DFT results

The reaction O-AlMe(OiPr)* + H → O-AlMe(OCMe2)* + H2 (hydrogen abstraction by a radical; following O-H* + AlMe2(OiPr) → O-AlMe(OiPr)* + CH4; the grafted Al is bonded to one O and one OH of the surface) on α-cristobalite SiO2(101) terminated by 4.9 non-geminal single silanol groups per nm² (1.63 nm² cell) was studied in HSE06-D3(BJ)//r2SCAN+rVV10 (remark: not checked against measurements), where its adsorption energy prior to reaction, negative for binding equals 0.06 eV, its E_rxn (separated products vs. separated reactants) equals -0.38 eV, its reaction energy ΔE, separated reactants → adsorbed products (before desorption) equals -0.46 eV and its ΔE_des of the gaseous product equals 0.08 eV.